Calculated properties

crystal  symmetry  theory  result
Cs2Mo3As3  P-6m2, No. 187  r2SCAN+rVV10  spin polarisation of the current, negative for the minority spin 0.0 %; root-mean-square Fermi velocity 2.64 10⁵ m/s; lowest plasma frequency of any direction 0.61 eV; resistivity times mean free path 65.2 10⁻¹⁶ Ω m²; resistivity times mean free path, along the best axis 27.6 10⁻¹⁶ Ω m²; resistivity times mean free path, along the worst axis 205.5 10⁻¹⁶ Ω m²
Au2In3  P-3m1, No. 164  DFT-r2SCAN  net magnetic moment 0.00 μB/atom
Hf2GeO6  Imm2, No. 44  DFT-r2SCAN  density 8.69 g/cm³; cohesive energy 6.71 eV/atom
Sc4SnCN2  P3m1, No. 156  DFT-PBEsol  phonon-limited resistivity at 300 K 20.9 μΩ cm